Computed values

crystalline SiBr<sub>4</sub>, molecular crystal, space group Pa-3, 8 formula units per primitive cell by rev-vdW-DF2 (remark: this method missed its lab check on differences between like compounds; melting and decomposition are ignored; this functional's sublimation energies depend on the pseudopotentials) → vapour pressure at -50 °C expressed as log₁₀(p/Pa) -0.5, vapour pressure at 0 °C expressed as log₁₀(p/Pa) 2.1, vapour pressure at 25 °C expressed as log₁₀(p/Pa) 3.0, vapour pressure at 50 °C expressed as log₁₀(p/Pa) 3.8, temperature for a sublimation pressure of 1 Torr 274 K
niobium boride Nb<sub>3</sub>B<sub>4</sub> (space group Immm), crystal structure from r²SCAN, cell edges a, b, c in order of increasing length by r²SCAN + spin-orbit coupling → areal ballistic conductance for transport normal to the (111) plane 0.725 ×10¹⁵ S/m²
Lu<sub>5</sub>Sn<sub>3</sub> intermetallic (space group P6<sub>3</sub>/mcm), cell and coordinates from the r²SCAN meta-GGA by HSE06 + Boltzmann transport with a constant mean free path (remark: the same calculation in r2SCAN missed its lab check; may not be converged) → single-band carrier concentration at 295 K from the absolute value of the mean R<sub>H</sub> 0.761 ×10²² cm⁻³, Hall mobility per nm of mean free path at 295 K 2.10 cm2/V·s
lead at the Σ9 (221)[1-10] symmetric tilt grain boundary in fcc copper, Cu-site substitution, d = 1.6 Å from the GB plane, GB area per solute 0.77 nm² by r²SCAN (remark: this method missed its lab check) → segregation energy relative to a substitutional site in bulk Cu (negative = favorable segregation) -0.48 eV
an isolated pair of neutral Be and Ru atoms, lowest electronic state found, relative to the separate atoms by scalar-relativistic ωB97M-V (remark: not checked against measurements) → pair potential V(r) at r = 0.9 Å 46.27 eV, pair potential V(r) at r = 1 Å 27.78 eV, pair potential V(r) at r = 1.1 Å 16.93 eV, pair potential V(r) at r = 1.2 Å 10.00 eV, pair potential V(r) at r = 1.3 Å 5.511 eV, pair potential V(r) at r = 1.4 Å 2.397 eV
V_Si near the interface of a pseudomorphic Si<sub>0.75</sub>Ge<sub>0.25</sub> epilayer on Si(001), d = 2.1 Å from interface 1 into Si<sub>0.75</sub>Ge<sub>0.25</sub>, NN: 4 Si by TASK (remark: one site in one model; the same calculation in HSE06 missed its lab check) → -1/-2 CTL relative to the Si<sub>0.75</sub>Ge<sub>0.25</sub> VBM 0.42 eV
clean Ru(0001), reaction Ru(dmbd)(CO)3 → C9H9O3Ru* + H* (by C-H scission; Ru(dmbd)(CO)3 = tricarbonyl(2,3-dimethylbutadiene)ruthenium) at a full inhibitor layer of ethanol (bound by EtOH → C2H5O* + ½ H2; 5.7 per nm²), 1.57 nm² supercell by r²SCAN+rVV10 (remark: not checked against measurements; the inhibitors move aside, over an unknown barrier) → reaction energy to the adsorbed products, relative to the separated reactants 0.48 eV
AlH3(NMe3) adsorbed on hydroxylated α-Al2O3(0001), with 15.3 bridging OH per nm², intact molecule, surface coverage 0.73 nm^-2 by r²SCAN+rVV10 → deformation energy of the substrate 0.31 eV, deformation energy of the adsorbate 0.52 eV, interaction energy between the distorted adsorbate and distorted surface -1.99 eV, ΔE<sub>c</sub>,nl on adsorption (nonlocal dispersion term) -0.31 eV
α-cristobalite SiO<sub>2</sub>(101) surface with a single-silanol density of 4.9 nm⁻², reaction O-Zr(C5H5)(NMe2)2* + NH3 → O-Zr(C5H5)(NH2)(NMe2)* + HNMe2 (co-reactant's ligand exchange; following O-H* + ZrCp(NMe2)3 → O-Zr(C5H5)(NMe2)2* + HNMe2; the grafted Zr is bonded to one O of the surface), 1.63 nm² surface cell by ωB97M-V//r²SCAN+rVV10 (remark: not checked against measurements) → adsorption energy before reaction, E(adsorbed) − E(separated) -0.63 eV, energy of the separated products relative to the separated reactants, at the best site found 0.09 eV
non-crystalline InGaZnO<sub>4</sub>, O atom (neighbours Ga at 1.84 Å (which has 4 O), Ga at 1.88 Å (4 O), In at 2.29 Å (6 O), Zn at 2.39 Å (5 O); 3.27 Å from the defect) at interstitial H (charge -1; as H on metal; nearest metals Ga at 1.5 Å, Zn at 2.3 Å, Ga at 2.5 Å, Ga at 2.9 Å and Zn at 3.0 Å) by HSE06 ΔSCF on r²SCAN geometries (remark: not checked against measurements; a learned potential made the glass; the structure isn't a minimum in HSE06; usually not the lowest form at this charge; without the cell's charged background, about 0.2 eV higher per unit of positive charge) → O 1s chemical shift in binding energy, referenced to the average of all O sites in the defect-free film 0.23 eV
non-crystalline Ga<sub>2</sub>O<sub>3</sub>, O atom (bonded to 3 Ga; 2.74 Å from the defect) at an O vacancy holding one H (charge +1; as H on metal; the missing O was bonded to 3 Ga; nearest metals Ga at 1.7 Å, Ga at 1.8 Å, Ga at 2.4 Å, Ga at 3.0 Å and Ga at 3.1 Å) by HSE06 on r²SCAN geometries (remark: such values missed their lab check; a learned potential made the glass; includes a lasting rearrangement of the glass) → electric quadrupole coupling constant C_Q of the O-17 nucleus 6.08 MHz
diamond cubic Si (space group Fd-3m), silicon self-interstitial adjacent to a substitutional indium atom, charge 0, spin 1/2, about Cs symmetry, nucleus: Si with 4 Si at 2.36 to 2.37 Å, 4.35 Å from the atom with the most spin, mean of 2 alike by PBEsol on HSE06 geometries (remark: probably depends on the cell's size) → site spin magnetisation (Voronoi-cell integration) 0.013 electrons
gas-phase dissociation ZnEtF → ZnEt + F by B2GP-PLYP-D3(BJ)//ωB97X-D3(BJ) (remark: not checked against measurements) → dissociation energy at 0 K 5.45 eV
decomposition of surface-bound CH<sub>3</sub>CNHCH<sub>2</sub> to surface-bound CH<sub>3</sub>CNHCH and hydrogen adatom on Rh(111) by r²SCAN+rVV10//rev-vdW-DF2 (remark: the same calculation in rev-vdW-DF2 missed its lab check; the slab's lower magnetic state isn't used) → forward barrier E<sub>a</sub>,fwd, referenced to the adsorbed reactant 0.43 eV
the gas-phase reaction GaBr → Ga + Br by r²SCAN-D4//PBE0-D3(BJ) (remark: not checked against measurements) → DH_298 (bond dissociation enthalpy) 408.5 kJ mol⁻¹
rutile SnO<sub>2</sub>, nitrogen dopant on an oxygen site, charge +1, spin 1, about Cs symmetry, nucleus: N with 3 Sn at 2.14 to 2.43 Å, part of the defect and with the most spin by r²SCAN on HSE06 geometries (remark: this charge is never the stable one) → e²Qq/h (¹⁴N) -4.70 MHz, site spin magnetisation (Voronoi-cell integration) 1.587 electrons
B-Ta<sub>2</sub>O<sub>5</sub>, interstitial ruthenium atom, Δμ<sub>i</sub> = 0 for all elements, relative to the elemental phases by rev-vdW-DF2 with HSE06 band edges (remark: a lower state may be missing; not checked against measurements) → defect formation energy E^f for a mid-gap Fermi level 0.48 eV, defect charge state q (E<sub>F</sub> at midgap) 2 e
CH<sub>3</sub>NCH(a) → CH<sub>3</sub>N(a) + CH(a) at the Si-terminated CoSi<sub>2</sub>(111) surface by harmonic transition-state theory on rev-vdW-DF2 (remark: this method missed its lab check on barriers) → decadic logarithm of the forward rate coefficient in s⁻¹ at 200 °C -2.3, decadic logarithm of the forward rate coefficient in s⁻¹ at 300 °C 0.3, decadic logarithm of the forward rate coefficient in s⁻¹ at 400 °C 2.2, log10 of the site-normalized backward rate constant in s⁻¹ at unit coverages, 300 °C 9.3
Si<sub>3</sub>N<sub>4</sub> (space group P6<sub>3</sub>/m), β-Si<sub>3</sub>N<sub>4</sub> structure, uniaxial tensile stress along [0001] by RPBE (remark: the same calculation in r2SCAN missed its lab check) → theoretical tensile strength, taken at the first true-stress peak 50.7 GPa
TS1 (WO<sub>2</sub>(OH)-OWO<sub>2</sub>OH + HF, W–O cleavage, WO<sub>3</sub> cluster model, aq.), 3 further explicit waters, etchant at 1 mol/L, a path on which the metal first binds the new group; at this point: W-F forms by ωB97M-V/SMD//B3LYP-D4 → W-O Wiberg bond order (bond to the leaving group) 0.93, IAO atomic charge at the W centre 2.12 e, intrinsic atomic orbital (IAO) charge of the departing oxygen -0.81 e, forming-bond W–F Wiberg index 0.04
amorphous In-Ga-Zn-O (In:Ga:Zn = 1:2:1), In atom (neighbours O at 2.05, 2.09, 2.17, 2.17 and 2.28 Å; nearest metal In at 2.92 Å; 2.22 Å from the defect) at an O vacancy (charge +1; the missing O was bonded to 3 In; nearest metals In at 2.0 Å, In at 2.2 Å, In at 2.8 Å, Ga at 3.3 Å and Ga at 3.9 Å) by LAK on r²SCAN geometries (remark: not checked against measurements; a learned potential made the glass; the isotropic part lacks core polarization; this form is never the stable one in HSE06) → isotropic hyperfine parameter a for In-115 988 MHz, principal ¹¹⁵In hyperfine coupling constant of least magnitude 933 MHz, middle eigenvalue of the In-115 hyperfine matrix (ordered by magnitude) 936 MHz, ¹¹⁵In HFCC (largest-magnitude principal component) 1094 MHz
gaseous BMe2Ph by PBE0-D3(BJ) → d<sub>min</sub>(B-C), central atom to ligand 1.563 angstrom, longest B–C distance from central atom to ligand 1.570 angstrom, intrinsic atomic orbital (IAO) charge of the central B atom 0.35 e, net Bader charge on the B center 2.01 e
gas-phase dissociative ionization e⁻ + HfCl4(SMe2) → HfCl4 + Me2S⁺ + 2 e⁻ by B2GP-PLYP-D3(BJ)//ωB97X-D3(BJ) (remark: not checked against measurements) → minimum energy thermochemically required for the reaction at 0 K 9.41 eV
P21/c monoclinic phase of Hf<sub>0.5</sub>Zr<sub>0.5</sub>O<sub>2</sub> with Ce dopants occupying 6.25% of cation sites, in-plane lattice fixed to the polar phase's (001) plane at +2% biaxial strain, most stable orientation of this phase, one Hf<sub>15</sub>Zr<sub>15</sub>Ce<sub>2</sub>O<sub>64</sub> special quasirandom structure by HSE06 on r²SCAN+rVV10 geometries (remark: not checked against measurements) → theoretical band-gap energy (counting any defect levels) 4.07 eV
product complex for the gas-phase protonolysis reaction SiH<sub>3</sub>N(CH<sub>3</sub>)<sub>2</sub> + HCOOH → SiH<sub>3</sub>OCHO + HN(CH<sub>3</sub>)<sub>2</sub>, multiplicity: singlet by ωB97X-D3(BJ) → S − S(separated reactants) at 298 K and 1 bar -172.7 J/(mol K), sum of Hirshfeld atomic charges Σq over the fragment from reactant 1 0.16 e
hydroxylated (-111) face of monoclinic-phase HfO<sub>2</sub> bearing 2.3 terminal and 2.3 bridging OH groups per square nanometer, surface O atom (bonded to 3 Hf; 1.2 Å below the surface's top heavy atom; one of 3 alike) by HSE06 ΔSCF on r²SCAN+rVV10 geometries (remark: its lab check passed, but had no case like this) → O 1s binding energy (referenced to the vacuum level, calibrated to one measured line) 535.15 eV, O 1s binding energy shift relative to the substrate peak -0.04 eV
rutile TiO<sub>2</sub> with 1 Be_Ti and 2 H_i per 16-f.u. cell, most stable of the configurations tested, unstressed P1 structure, axes as in ideal rutile with a ≤ b by LDA (remark: the same calculation in r2SCAN+rVV10 missed its lab check; the rutile cell is partly reconstructed; the rutile cell can't hold a distortion that may lower it; the cell is polar, so this may be a frozen ferroelectric's response; undoped rutile TiO2 comes out much too soft) → soft-mode frequency (E ∥ a) 176 cm^-1, soft-mode wavenumber along b 168 cm^-1, soft-mode frequency (E ∥ c) 90 cm^-1, soft-mode fraction of the ionic dielectric constant along a 0.19, proportion of the ionic dielectric response along b arising from the soft phonon 0.49, fraction of the c-axis ionic permittivity due to the soft mode 0.21
Ni (space group Fm-3m), C<sub>i</sub> diffusion, ferromagnetic state, at 1 bar CH<sub>4</sub> and 1 bar H<sub>2</sub>, dilute-solution approximation, ignoring compound formation by PBEsol + harmonic transition-state theory on rescaled RPBE geometries and vibrations (remark: the same calculation in RPBE missed its lab check on diffusivities; beyond the dilute limit, so only a formal value) → base-10 logarithm of the permeability in atoms per meter per second at 800 °C 13.5
the gas-phase reaction BH2Ph → BH2 + Ph by r²SCAN-D4//PBE0-D3(BJ) (remark: not checked against measurements) → DH_298 (bond dissociation enthalpy) 473.9 kJ mol⁻¹
wurtzite AlN co-doped with Zn (16.7% of cation sites) and V (8.33% of cation sites), σ = 0, monodomain, single SQS configuration, Al<sub>36</sub>Zn<sub>8</sub>V<sub>4</sub>N<sub>48</sub> by HSE06 (remark: the same calculation in r2SCAN+rVV10 missed its lab check) → piezoelectric charge coefficient (d33) 5.4 pm/V, piezoelectric charge coefficient (d31) -2.1 pm/V, piezoelectric charge coefficient (d15) -2.1 pm/V, d<sub>33</sub>,f of a substrate-clamped film along the c axis 3.98 pm/V
gas-phase reaction Ag(dmap) + H2O → Ag(OH) + Hdmap, dmap: 1-dimethylamino-2-propoxo by transition-state theory on r²SCAN-D4//PBE0-D3(BJ) (remark: not checked against measurements; the saddle lies below the separated products; the reactants first form a complex; the barrier from the reactants' complex may be much higher) → decadic logarithm of the rate per molecule (s⁻¹) at T = 200 °C with 100 Pa of the co-reactant 3.6, decadic logarithm of the rate per molecule (s⁻¹) at T = 300 °C with 100 Pa of the co-reactant 4.3, decadic logarithm of the rate per molecule (s⁻¹) at T = 400 °C with 100 Pa of the co-reactant 4.8
C (space group Fd-3m), interstitial hydrogen atom adjacent to a substitutional nitrogen atom, charge-state-specific ground-state geometry by r²SCAN → relaxation volume in charge state +1 with the Fermi level at the valence band maximum 4.6 Å³, relaxation volume for q = +1, E<sub>F</sub> at the CBM 5.5 Å³, strain derivative of the defect formation energy, dE_f/dε, for biaxial tension in the (001) plane, q = +1, E<sub>F</sub> at the VBM -233 meV/%, minimum ∂E<sub>form</sub>/∂ε over orientations, uniaxial tension along [110] with lateral relaxation, charge state +1, Fermi level at E<sub>v</sub> -225 meV/%, maximum strain derivative of the defect formation energy over orientations, uniaxial tension along [110], charge state +1, Fermi level at the VBM -5 meV/%